Computed values

amorphous SiO2 with 4.1 OH per nm², band of the symmetric N-C stretch of CH3 bonded to N (2 modes per cell) at the reacting site before the step O-H* + O-Hf(C5H5)(NMe2)2* → (O)2Hf(C5H5)(NMe2)* + HNMe2 (earlier: HfCp(NMe2)3 binds at O-H and loses NMe2 as HNMe2), 1.5 nm² cell / r²SCAN+rVV10 (remark: not checked against measurements; one small patch, and a learned potential made the glass) / infrared intensity (per cell, field normal to the surface): 30 km/mol